tetragonal IrNi4 [I4/mmm]
functional: SevenNet-l3i5 (machine-learned potential)
modulus of rigidity (Hill average): 82.79 GPa
aggregate Young's modulus Y (VRH): 219.9 GPa
stiffness matrix element C11: 367.7 GPa
stiffness matrix element C12: 110.5 GPa
stiffness matrix element C13: 187.1 GPa
stiffness matrix element C33: 234.4 GPa

monoclinic VSn2S2Se4 [C2/m]
functional: r²SCAN+rVV10
theoretical density: 5.212 g/cc
average nearest-neighbor distance ⟨dNN⟩: 2.556 angstrom
unit-cell parameter a: 13.65 angstrom
b-axis length: 3.630 angstrom
cell length c: 8.894 angstrom
lattice angle β of the conventional cell: 104.9 °